| Formula | Symmetry | Method | Result |
|---|---|---|---|
| MnN<sub>4</sub>H<sub>8</sub>Cl<sub>2</sub> | C2/m | r2SCAN with spin–orbit coupling | orbital magnetic moment of manganese with spins along [−0.01 1 −0.28] 0.003 μB; orbital magnetic moment of manganese with spins along [0.17 0.07 1] 0.003 μB |
| Zr<sub>2</sub>Cr<sub>2</sub>Ge<sub>2</sub>C | C2/m | r2SCAN with spin–orbit coupling | orbital moment μ<sub>L</sub> of Cr for b-axis magnetisation -0.010 μB; orbital magnetic moment of chromium with spins along [0.12 0 1] -0.005 μB |